Calculations on CaAs$_{2}$O$_{6}$ (#193) with DFT-r2SCAN yield a shear modulus of elasticity of 65 GPa and an elastic modulus of 167 GPa.
Calculations on Zr$_{9}$Sn$_{3}$C$_{8}$ (#166) with DFT-r2SCAN yield a shear modulus of elasticity of 115 GPa and an elastic modulus of 283 GPa.
With DFT-r2SCAN, we obtain for MnCo$_{10}$B$_{3}$ (#225) a shear modulus of elasticity of 94 GPa and an elastic modulus of 246 GPa.
Calculations on Be$_{8}$Hg$_{2}$Po$_{7}$Te$_{3}$ (#1) with DFT-r2SCAN yield a shear modulus of elasticity of 29 GPa and an elastic modulus of 73 GPa.
Calculations on LiCuAl$_{2}$S$_{4}$ (#7) with DFT-r2SCAN yield a shear modulus of elasticity of 30 GPa and an elastic modulus of 79 GPa.
With r2SCAN+rVV10, we obtain for YRu$_{3}$O$_{9}$ (#36) a shear modulus of elasticity of 36 GPa and an elastic modulus of 96 GPa.
Calculations on InBS$_{3}$ (#148) with r2SCAN+rVV10 yield a shear modulus of elasticity of 24 GPa and an elastic modulus of 59 GPa.
With r2SCAN+rVV10, we obtain for Ra$_{5}$N$_{3}$ (#12) a shear modulus of elasticity of 12 GPa and an elastic modulus of 30 GPa.